M'-LuTaO4 in P2/c
functional: r2SCAN
−ΔE_rxn with Si(s): 0.73 eV per Si atom
weight gain in the first step of silicon uptake: 12.4 %